{"compound": "wurtzite GaN", "space_group": "P6₃mc, no. 186", "system": "substitutional Zn on the Ga site neighboring F in an interstitial position, charge -1, spin 1/2, about Cs symmetry, nucleus: F with 1 Zn at 1.96 Å, 1 N at 2.19 Å and 2 Ga at 2.20 Å, part of the defect, 2.19 Å from the atom with the most spin", "method": "HSE06", "remark": "in a test radical the isotropic part was over 25% off the all-electron value", "isotropic ¹⁹F hyperfine coupling a [MHz]": 261, "axial ¹⁹F hyperfine coupling b (A∥ = a + 2b) [MHz]": 139}
{"compound": "ferroelectric orthorhombic HfO₂", "system": "substitutional F on the O site neighboring substitutional F on the O site, charge -1, spin 1/2, on the O site with 3 Hf at a mean 2.10 Å and the O site with 4 Hf at a mean 2.18 Å, about C1 symmetry, nucleus: F with 3 Hf at 2.12 to 2.30 Å, 1 F at 2.24 Å and 2 O at 2.32 to 2.43 Å, part of the defect, 3.28 Å from the atom with the most spin", "method": "HSE06", "remark": "this charge is never the stable one; the electron may be partly the host's own; in a test radical the isotropic part was over 25% off the all-electron value", "isotropic ¹⁹F hyperfine coupling a [MHz]": 71.5, "axial ¹⁹F hyperfine coupling b (A∥ = a + 2b) [MHz]": 11.4}
{"compound": "ordered Hf₀.₅Zr₀.₅O₂", "space_group": "Pc, no. 7", "system": "substitutional F on the O site neighboring substitutional Sc on the Hf site, polar orthorhombic phase, Hf and Zr in alternate (001) planes, charge -1, spin 1/2, on the O site with 2 Hf and 1 Zr at a mean 2.11 Å, about C1 symmetry, nucleus: F with 1 Sc at 2.13 Å, 1 Hf at 2.24 Å and 1 Zr at 2.34 Å, part of the defect, 2.34 Å from the atom with the most spin", "method": "r2SCAN on HSE06 geometries", "remark": "in a test radical the isotropic part was over 25% off the all-electron value", "isotropic ¹⁹F hyperfine coupling a [MHz]": 29.9, "axial ¹⁹F hyperfine coupling b (A∥ = a + 2b) [MHz]": 4.72}
{"compound": "zircon-type ZrSiO₄", "system": "substitutional F on the O site, charge 0, spin 1/2, about Cs symmetry, nucleus: F with 1 Si at 1.65 Å and 1 Zr at 2.28 Å, part of the defect, 2.83 Å from the atom with the most spin", "method": "HSE06", "remark": "this charge is never the stable one; in a test radical the isotropic part was over 25% off the all-electron value", "isotropic ¹⁹F hyperfine coupling a [MHz]": 540, "axial ¹⁹F hyperfine coupling b (A∥ = a + 2b) [MHz]": 27.5}